DFT results

Q: What does scalar-relativistic Hartree-Fock give for the tellurium–rhenium neutral-atom pair in isolation (lowest-lying state found, measured from the free-atom dissociation limit) (remark: not checked against measurements; lacks spin-orbit coupling, which matters here)?
A: The E_int at R = 1.1 Å is 206.6 eV, the E_int at R = 1.2 Å is 137.6 eV, the E_int at R = 1.3 Å is 93.08 eV, the E_int at R = 1.4 Å is 63.14 eV, the E_int at R = 1.5 Å is 42.59 eV and the E_int at R = 1.6 Å is 28.17 eV.

Q: What does scalar-relativistic PBE0 give for the chlorine–cobalt neutral-atom pair in isolation (lowest-lying state found, measured from the free-atom dissociation limit) (remark: not checked against measurements)?
A: The E_int at R = 1.8 Å is -2.727 eV.

Q: What does scalar-relativistic r2SCAN give for the fluorine–cadmium neutral-atom pair in isolation (lowest-lying state found, measured from the free-atom dissociation limit) (remark: not checked against measurements)?
A: The E_int at R = 0.2 Å is 8069.9 eV, the E_int at R = 0.25 Å is 4974.5 eV, the E_int at R = 0.3 Å is 3250.9 eV, the E_int at R = 0.35 Å is 2243.8 eV, the E_int at R = 0.4 Å is 1614.1 eV and the E_int at R = 0.45 Å is 1180.0 eV.

Task: estimate the scalar-relativistic CCSD(T) result for an isolated pair of neutral As and Ba atoms (lowest electronic state found, relative to the separate atoms) (remark: not checked against measurements).
Answer: E_int at R = 0.7 Å 890.5 eV, E_int at R = 0.8 Å 539.4 eV, E_int at R = 0.9 Å 337.3 eV, E_int at R = 1 Å 220.3 eV, E_int at R = 1.1 Å 148.6 eV and E_int at R = 1.2 Å 101.7 eV

Q: What does scalar-relativistic LDA give for the yttrium–bismuth neutral-atom pair in isolation (lowest-lying state found, measured from the free-atom dissociation limit) (remark: not checked against measurements; lacks spin-orbit coupling, which matters here)?
A: The E_int at R = 1.1 Å is 193.6 eV, the E_int at R = 1.2 Å is 130.4 eV, the E_int at R = 1.3 Å is 88.87 eV, the E_int at R = 1.4 Å is 60.61 eV, the E_int at R = 1.5 Å is 41.15 eV and the E_int at R = 1.6 Å is 27.56 eV.

Task: estimate the scalar-relativistic PBE0 result for the silicon–lanthanum neutral-atom pair in isolation (lowest-lying state found, measured from the free-atom dissociation limit) (remark: not checked against measurements).
Answer: E_int at R = 0.25 Å 8254.4 eV, E_int at R = 0.3 Å 5483.0 eV, E_int at R = 0.35 Å 3722.4 eV, E_int at R = 0.4 Å 2595.5 eV, E_int at R = 0.45 Å 1874.9 eV and E_int at R = 0.5 Å 1398.6 eV

Task: estimate the scalar-relativistic PBE0 result for the potassium–yttrium neutral-atom pair in isolation (lowest-lying state found, measured from the free-atom dissociation limit) (remark: not checked against measurements).
Answer: E_int at R = 1.2 Å 65.70 eV, E_int at R = 1.3 Å 46.07 eV, E_int at R = 1.4 Å 32.59 eV, E_int at R = 1.5 Å 23.21 eV, E_int at R = 1.6 Å 16.57 eV and E_int at R = 1.8 Å 8.399 eV

Task: estimate the scalar-relativistic r2SCAN result for an isolated pair of neutral Na and Pd atoms (lowest electronic state found, relative to the separate atoms) (remark: not checked against measurements).
Answer: E_int at R = 1.1 Å 53.44 eV, E_int at R = 1.2 Å 33.53 eV, E_int at R = 1.3 Å 20.89 eV, E_int at R = 1.4 Å 12.97 eV, E_int at R = 1.5 Å 7.989 eV and E_int at R = 1.6 Å 4.823 eV

Q: What does scalar-relativistic r2SCAN give for the sulfur–krypton neutral-atom pair in isolation (lowest-lying state found, measured from the free-atom dissociation limit) (remark: not checked against measurements)?
A: The E_int at R = 1.8 Å is 3.694 eV, the E_int at R = 2 Å is 1.764 eV, the E_int at R = 2.2 Å is 1.169 eV, the E_int at R = 2.4 Å is 0.942 eV, the E_int at R = 2.6 Å is 0.445 eV and the E_int at R = 2.8 Å is 0.194 eV.

Q: What does scalar-relativistic Hartree-Fock give for the phosphorus–gallium neutral-atom pair in isolation (lowest-lying state found, measured from the free-atom dissociation limit) (remark: not checked against measurements)?
A: The E_int at R = 1.8 Å is 1.696 eV and the E_int at R = 2 Å is 0.054 eV.

Task: estimate the scalar-relativistic MP2 result for the fluorine–aluminum neutral-atom pair in isolation (lowest-lying state found, measured from the free-atom dissociation limit) (remark: not checked against measurements).
Answer: E_int at R = 1.4 Å -5.808 eV

Task: estimate the scalar-relativistic LDA result for the manganese–rhodium neutral-atom pair in isolation (lowest-lying state found, measured from the free-atom dissociation limit) (remark: not checked against measurements).
Answer: E_int at R = 1.2 Å 33.57 eV, E_int at R = 1.3 Å 17.80 eV, E_int at R = 1.4 Å 8.606 eV, E_int at R = 1.5 Å 3.387 eV, E_int at R = 1.6 Å -0.224 eV and E_int at R = 1.8 Å -3.364 eV

Task: estimate the scalar-relativistic r2SCAN result for the arsenic–yttrium neutral-atom pair in isolation (lowest-lying state found, measured from the free-atom dissociation limit) (remark: not checked against measurements).
Answer: E_int at R = 2.2 Å -2.520 eV

Task: estimate the scalar-relativistic Hartree-Fock result for an isolated pair of neutral Zr and Bi atoms (lowest electronic state found, relative to the separate atoms) (remark: not checked against measurements; lacks spin-orbit coupling, which matters here).
Answer: E_int at R = 1.8 Å 15.46 eV, E_int at R = 2 Å 7.015 eV, E_int at R = 2.2 Å 3.008 eV and E_int at R = 2.4 Å 1.078 eV

Task: estimate the scalar-relativistic LDA result for the aluminum–palladium neutral-atom pair in isolation (lowest-lying state found, measured from the free-atom dissociation limit) (remark: not checked against measurements).
Answer: E_int at R = 0.2 Å 10764.7 eV, E_int at R = 0.25 Å 6597.2 eV, E_int at R = 0.3 Å 4332.8 eV, E_int at R = 0.35 Å 3014.7 eV, E_int at R = 0.4 Å 2151.6 eV and E_int at R = 0.45 Å 1542.9 eV

Task: estimate the scalar-relativistic ωB97M-V result for the nickel–rhodium neutral-atom pair in isolation (lowest-lying state found, measured from the free-atom dissociation limit) (remark: not checked against measurements).
Answer: E_int at R = 1.3 Å 25.95 eV, E_int at R = 1.4 Å 15.19 eV, E_int at R = 1.5 Å 8.428 eV, E_int at R = 1.6 Å 4.111 eV, E_int at R = 1.8 Å 0.044 eV and E_int at R = 2 Å -1.241 eV

Q: What does scalar-relativistic r2SCAN give for an isolated pair of neutral Na and S atoms (lowest electronic state found, relative to the separate atoms) (remark: not checked against measurements)?
A: The E_int at R = 0.9 Å is 62.79 eV, the E_int at R = 1 Å is 41.42 eV, the E_int at R = 1.1 Å is 28.26 eV, the E_int at R = 1.2 Å is 19.71 eV, the E_int at R = 1.3 Å is 13.76 eV and the E_int at R = 1.4 Å is 9.350 eV.

Q: What does scalar-relativistic LDA give for the oxygen–tungsten neutral-atom pair in isolation (lowest-lying state found, measured from the free-atom dissociation limit) (remark: not checked against measurements; lacks spin-orbit coupling, which matters here)?
A: The E_int at R = 0.8 Å is 141.6 eV, the E_int at R = 0.9 Å is 77.78 eV, the E_int at R = 1 Å is 41.36 eV, the E_int at R = 1.1 Å is 19.42 eV, the E_int at R = 1.2 Å is 6.199 eV and the E_int at R = 1.3 Å is -1.657 eV.

Task: estimate the scalar-relativistic PBE0 result for the neon–xenon neutral-atom pair in isolation (lowest-lying state found, measured from the free-atom dissociation limit) (remark: the same calculation in r2SCAN missed its lab check on noble gases' repulsion below 80 eV).
Answer: E_int at R = 1.8 Å 6.286 eV, E_int at R = 2 Å 3.309 eV, E_int at R = 2.2 Å 1.693 eV, E_int at R = 2.4 Å 0.843 eV, E_int at R = 2.6 Å 0.408 eV and E_int at R = 2.8 Å 0.190 eV

Task: estimate the scalar-relativistic Hartree-Fock result for the scandium–chromium neutral-atom pair in isolation (lowest-lying state found, measured from the free-atom dissociation limit) (remark: not checked against measurements).
Answer: E_int at R = 0.2 Å 9557.3 eV, E_int at R = 0.25 Å 5963.8 eV, E_int at R = 0.3 Å 3870.3 eV, E_int at R = 0.35 Å 2591.4 eV, E_int at R = 0.4 Å 1802.9 eV and E_int at R = 0.45 Å 1303.2 eV

Q: What does scalar-relativistic MP2 give for the germanium–zirconium neutral-atom pair in isolation (lowest-lying state found, measured from the free-atom dissociation limit) (remark: not checked against measurements)?
A: The E_int at R = 0.4 Å is 3823.8 eV, the E_int at R = 0.45 Å is 2732.1 eV, the E_int at R = 0.5 Å is 2020.2 eV, the E_int at R = 0.6 Å is 1092.9 eV, the E_int at R = 0.7 Å is 609.1 eV and the E_int at R = 0.8 Å is 364.2 eV.

Q: What does scalar-relativistic PBE0 give for the beryllium–oxygen neutral-atom pair in isolation (lowest-lying state found, measured from the free-atom dissociation limit) (remark: not checked against measurements)?
A: The E_int at R = 0.25 Å is 514.9 eV, the E_int at R = 0.3 Å is 341.1 eV, the E_int at R = 0.35 Å is 236.5 eV, the E_int at R = 0.4 Å is 171.1 eV, the E_int at R = 0.45 Å is 128.6 eV and the E_int at R = 0.5 Å is 99.91 eV.

Q: What does scalar-relativistic PBE0 give for the gallium–indium neutral-atom pair in isolation (lowest-lying state found, measured from the free-atom dissociation limit) (remark: not checked against measurements)?
A: The E_int at R = 1.3 Å is 43.35 eV, the E_int at R = 1.4 Å is 27.95 eV, the E_int at R = 1.5 Å is 18.05 eV, the E_int at R = 1.6 Å is 11.56 eV, the E_int at R = 1.8 Å is 4.319 eV and the E_int at R = 2 Å is 1.009 eV.

Task: estimate the scalar-relativistic Hartree-Fock result for the chlorine–selenium neutral-atom pair in isolation (lowest-lying state found, measured from the free-atom dissociation limit) (remark: not checked against measurements).
Answer: E_int at R = 1.1 Å 71.00 eV, E_int at R = 1.2 Å 45.62 eV, E_int at R = 1.3 Å 28.56 eV, E_int at R = 1.4 Å 17.31 eV, E_int at R = 1.5 Å 9.993 eV and E_int at R = 1.6 Å 5.314 eV

Q: What does scalar-relativistic r2SCAN give for an isolated pair of neutral Ca and Xe atoms (lowest electronic state found, relative to the separate atoms) (remark: not checked against measurements)?
A: The E_int at R = 0.25 Å is 10997.9 eV, the E_int at R = 0.3 Å is 7132.3 eV, the E_int at R = 0.35 Å is 4817.9 eV, the E_int at R = 0.4 Å is 3392.5 eV, the E_int at R = 0.45 Å is 2475.4 eV and the E_int at R = 0.5 Å is 1852.1 eV.

Q: What does scalar-relativistic ωB97M-V give for an isolated pair of neutral H and F atoms (lowest electronic state found, relative to the separate atoms) (remark: not checked against measurements)?
A: The E_int at R = 0.6 Å is 1.601 eV, the E_int at R = 0.7 Å is -3.412 eV and the E_int at R = 0.8 Å is -5.452 eV.

Task: estimate the scalar-relativistic MP2 result for an isolated pair of neutral Ca and Hf atoms (lowest electronic state found, relative to the separate atoms) (remark: not checked against measurements; lacks spin-orbit coupling, which matters here).
Answer: E_int at R = 2.8 Å 0.519 eV

Task: estimate the scalar-relativistic r2SCAN result for the xenon–lanthanum neutral-atom pair in isolation (lowest-lying state found, measured from the free-atom dissociation limit) (remark: not checked against measurements; r2SCAN's free La atom has a configuration that isn't the lowest in CCSD(T)).
Answer: E_int at R = 2 Å 12.72 eV, E_int at R = 2.2 Å 6.631 eV, E_int at R = 2.4 Å 3.344 eV, E_int at R = 2.6 Å 1.615 eV, E_int at R = 2.8 Å 0.744 eV and E_int at R = 3 Å 0.321 eV

Q: What does scalar-relativistic ωB97M-V give for the magnesium–rhenium neutral-atom pair in isolation (lowest-lying state found, measured from the free-atom dissociation limit) (remark: not checked against measurements)?
A: The E_int at R = 0.25 Å is 8534.9 eV, the E_int at R = 0.3 Å is 5424.2 eV, the E_int at R = 0.35 Å is 3622.9 eV, the E_int at R = 0.4 Å is 2521.6 eV, the E_int at R = 0.45 Å is 1804.0 eV and the E_int at R = 0.5 Å is 1309.1 eV.

Q: What does scalar-relativistic LDA give for an isolated pair of neutral Os atoms (lowest electronic state found, relative to the separate atoms) (remark: not checked against measurements)?
A: The E_int at R = 0.45 Å is 7575.1 eV, the E_int at R = 0.5 Å is 5316.2 eV, the E_int at R = 0.6 Å is 2683.6 eV, the E_int at R = 0.7 Å is 1463.2 eV, the E_int at R = 0.8 Å is 831.8 eV and the E_int at R = 0.9 Å is 484.5 eV.

Q: What does scalar-relativistic MP2 give for the chromium–strontium neutral-atom pair in isolation (lowest-lying state found, measured from the free-atom dissociation limit) (remark: not checked against measurements)?
A: The E_int at R = 0.35 Å is 4249.0 eV, the E_int at R = 0.4 Å is 2913.7 eV, the E_int at R = 0.45 Å is 2077.0 eV, the E_int at R = 0.5 Å is 1527.7 eV, the E_int at R = 0.6 Å is 870.3 eV and the E_int at R = 0.7 Å is 518.1 eV.

Q: What does scalar-relativistic Hartree-Fock give for the boron–chromium neutral-atom pair in isolation (lowest-lying state found, measured from the free-atom dissociation limit) (remark: not checked against measurements)?
A: The E_int at R = 0.1 Å is 8775.3 eV, the E_int at R = 0.125 Å is 6156.9 eV, the E_int at R = 0.15 Å is 4533.0 eV, the E_int at R = 0.2 Å is 2656.6 eV, the E_int at R = 0.25 Å is 1656.5 eV and the E_int at R = 0.3 Å is 1086.9 eV.